First-principles data

Calculations on NiPdSb6 (space group C2/m) with r2SCAN+rVV10 yield an avg. Bader charge (Ni) of -0.24 e, an avg. Bader charge (Pd) of -0.53 e and an avg. Bader charge (Sb) of 0.13 e.
With r2SCAN+rVV10, we obtain for YLiFr₂I₆ (space group #225) an electron effective mass of 1.30 m_e.
Calculations on FePd2O6 (space group P-31m) with r2SCAN+rVV10 yield a C11 of 309 GPa, a C12 of 99.4 GPa, a C13 of 27.3 GPa, a C33 of 46.7 GPa, a C44 of 15.7 GPa and a C15 of 8.4 GPa.
Calculations on ThPbRb₂Se₄ (space group #10) with r2SCAN+rVV10 yield an electron effective mass m_n* (density of states) of 1.3 m_e, a 300 K effective density of conduction-band states N_C of 3.6e+19 per cm³, an E_CB2 − E_CB1 of 0.49 eV, an effective mass of holes of 0.78 m_e, a DOS effective mass m*_DOS (holes) of 0.92 m_e and an effective density of states in the valence band at 300 K of 2.2e+19 per cm³.
With r2SCAN+rVV10, we obtain for Sn₂Sr₃N₂ (space group #11) a closest Sn–N contact distance of 2.10 angstrom, a closest Sr–N contact distance of 2.49 angstrom and a d_NN(Sn–Sn) of 2.75 angstrom.
With r2SCAN, we obtain for Co₃SmB₂ (space group #191) a plasma frequency of 3.08 eV, a square root of the mean-square Fermi velocity of 3.34 ×10⁵ m/s, a product of electrical resistivity ρ and carrier mean free path λ of 19.1 ×10⁻¹⁶ Ω m², a lowest plasma frequency ω_p of 2.20 eV, a maximum plasma frequency of 4.33 eV and a best-axis ρλ of 9.95 ×10⁻¹⁶ Ω m².
Calculations on ZrAg₂Se₂S (space group #12) with r2SCAN yield a closest Ag–S contact distance of 2.55 angstrom, a closest Zr–S contact distance of 2.55 angstrom and a closest Ag–Se contact distance of 2.57 angstrom.
With r2SCAN, we obtain for SnFe₇N₂ (space group #123) an unscreened Drude plasma frequency ħω_p of 2.35 eV, an unscreened plasma energy (minimum over polarisation directions) of 1.79 eV, a lowest plasmon energy of 15.97 eV, a fraction of incident sunlight absorbed by an opaque specimen of 42 %, a visible light transmission (VLT) through a 10 nm film of 19 % and a width of the hyperbolic region of 0.00 eV.
Calculations on TlIO₃ (space group #160) with r2SCAN yield an avg. Bader charge (Tl) of 0.82 e, an avg. Bader charge (I) of 2.67 e and an avg. Bader charge (O) of -1.16 e.
Calculations on NbW7 (space group P4/mmm) with r2SCAN yield a perceptual lightness L* of 79, a colour parameter a* of 1, a CIE 1976 b* coordinate of 3 and a C*_ab of 3.
With r2SCAN, we obtain for B19 CdAu (space group #51) an average Bader volume of Au of 21.4 Å³ and an average Bader volume of Cd of 16.2 Å³.
With r2SCAN, we obtain for Al₃Au₇La₂ (space group #10) a closest Au–Al contact distance of 2.64 angstrom and a closest La–Au contact distance of 3.20 angstrom.
With r2SCAN, we obtain for Au₅Cu (space group #65) a shear modulus of 20.2 GPa, a modulus of elasticity in tension of 58.0 GPa, a Poisson ratio (ν) of 0.44, a theoretical density of 17.5 g/cm3, a bulk modulus of elasticity of 153 GPa and an A^U of 2.4.
With r2SCAN, we obtain for PuAcCaO₆ (space group #163) a Pu spin moment magnitude (with SOC) of 1.07 Bohr magnetons.
Calculations on C₂₄H₃₂N₆O₂S₄ (space group #2) with HSE06 yield a computed energy band gap of 2.73 eV.
With r2SCAN, we obtain for CaCu3Ga2 (space group P6/mmm) a heat of formation of -0.28 eV atom⁻¹.
Calculations on AuCuPt (space group #107) with r2SCAN yield an interband imaginary permittivity ε″ at 0.5 eV of 24, an interband imaginary permittivity ε″ at 0.75 eV of 21, an interband imaginary permittivity ε″ at 1 eV of 25, an interband imaginary permittivity ε″ at 1.25 eV of 23, an interband imaginary permittivity ε″ at 1.5 eV of 23 and an interband imaginary permittivity ε″ at 2 eV of 18.
With r2SCAN with spin–orbit coupling, we obtain for Y₂SiCl₂ (space group #166) a SOC-induced valence-band spin splitting of 0.00 meV, a valence-band spin-splitting coefficient α of 0.00 eV Å, a SOC-induced conduction-band spin splitting of 0.00 meV and a spin-splitting strength α in the conduction band of 0.00 eV Å.
Calculations on Rh₃RuLa₂Ge₄ (space group #115) with r2SCAN yield an interband imaginary permittivity ε″ at 0.5 eV of 34, an interband imaginary permittivity ε″ at 0.75 eV of 26, an interband imaginary permittivity ε″ at 1 eV of 21, an interband imaginary permittivity ε″ at 1.25 eV of 18, an interband imaginary permittivity ε″ at 1.5 eV of 18 and an interband imaginary permittivity ε″ at 2 eV of 15.
With r2SCAN+rVV10, we obtain for C₁₂H₄₂Cl₁₄N₆Pb (space group #2) an avg. Bader charge (N) of -1.14 e, an avg. Bader charge (H) of 0.26 e, an avg. Bader charge (Pb) of 1.28 e, an avg. Bader charge (C) of 0.20 e and an avg. Bader charge (Cl) of -0.56 e.
With r2SCAN+rVV10, we obtain for Rb3Y2PaS6 (space group C2/m) an Y-4d N(E_F) per eV per Y atom of 0.97, a Pa-6d N(E_F) per eV per Pa atom of 0.65, a Pa-5f N(E_F) per eV per Pa atom of 2.32 and a S-3p N(E_F) per eV per S atom of 0.061.
With r2SCAN, we obtain for VHO (space group #216) a site-averaged V spin moment (incl. induced contributions) of 2 Bohr magnetons.
Calculations on Tc₂MnO₈ (space group #12) with r2SCAN+rVV10 yield a site-averaged Mn spin moment (incl. induced contributions) of 5 Bohr magnetons.
With r2SCAN, we obtain for MoNbGe₄ (space group #12) a C46 of -2.4 GPa.